Simulation summary

Ca2Ni12P7 (P-6)
functional: r²SCAN
net magnetization: 0.00 μ_B/atom

TmNiIn4 (Cmcm)
functional: r²SCAN
theoretical density: 8.87 g/cm3
energy relative to the most stable decomposition products: 32 meV atom⁻¹
D(EF): 0.25 per eV per atom

AlB2-type manganese diboride
functional: r²SCAN
minimum site-exchange energy of two unlike atoms: 6.02 eV

ZnGaAlO4 (Imma)
functional: HSE
electron complexity factor (HSE06): 1
HSE06 conduction-band effective mass in the light-mass direction: 0.32 m_0
HSE06 conduction-band effective mass in the heavy-mass direction: 0.33 m_0
assured electron Fermi-surface complexity factor Nv*K* at the HSE06 level: 1
assured electron density-of-states effective mass (HSE06): 0.32 m_0
smallest HSE06 direct gap between the first and second conduction bands near the band edge (up to 5 eV): 3.09 eV

La4O4Se3 (Amm2)
functional: HSE
net magnetization: 0.00 μ_B/atom

boron subarsenide (R-3m)
functional: r2SCAN+rVV10
static dielectric constant ε0 in the Fröhlich polaron model: 7.8
average LO phonon energy: 47 meV

SrPt2As2 (P21/c)
functional: r2SCAN+rVV10
ΔHf: -0.85 eV/atom

zinc silicate (Pbca), B_i center
functional: r²SCAN
remark: may include the filling of a band, with the framework broken
Eb of one added B atom: -2.78 eV